Calculated properties

G0W0@ωB97X-D3(BJ)//ωB97X-D3(BJ) gives gaseous W(PF3) (name: (trifluorophosphine)tungsten) (remark: not checked against measurements; a ground state's spin is unsure) a binding energy of occupied level 13 (counted from the highest, with levels of like energy grouped) of 17.8 eV, a binding energy of occupied level 14 (counted from the highest, with levels of like energy grouped) of 18.5 eV, a binding energy of occupied level 15 (counted from the highest, with levels of like energy grouped) of 21.7 eV, a binding energy of occupied level 16 (counted from the highest, with levels of like energy grouped) of 37.3 eV and a binding energy of occupied level 17 (counted from the highest, with levels of like energy grouped) of 38.8 eV.
one-shot HSE06 on r2SCAN+rVV10 orbitals and geometries predicts that a substrate-free ZrO2 film with a thickness of 6 cation layers, cut parallel to the (011) plane of the polar Pca21 crystal (P ∥ c, F⁻(ads) on the P+ face and substitutional F_O on the P− face, 1 of each per 38 Å² cell) (remark: not checked against measurements; the bare film is only metastable) has an energy change from the bare film (per pair of charges put on the faces, taking up HF and giving off H2O, negative if favorable) of -3.898 eV and a change in ionisation energy from the bare film (from the bulk band edge, mean of both faces) of 1.05 eV.
ωB97X-D3(BJ) predicts that gaseous PtH(acac)2(CH3) (acac: acetylacetonate) has a dipole moment of 2.56 D.
DFT (r2SCAN) predicts that a Si vacancy near the interface of nitrided SiO2 on Si0.75Ge0.25(110) strained to Si (8.5 Å into Si0.75Ge0.25 from interface 1, local environment 3 Ge + 1 Si) (remark: one site in one model; one charge is only metastable; the same calculation in HSE06 missed its lab check) has a transition level above valence band of Si0.75Ge0.25 (+2/+1) of -0.39 eV, a transition level above valence band of Si0.75Ge0.25 (+1/0) of -0.21 eV, a transition level above valence band of Si0.75Ge0.25 (-1/-2) of 0.58 eV and a transition level above valence band of Si0.75Ge0.25 (-2/-3) of 0.89 eV.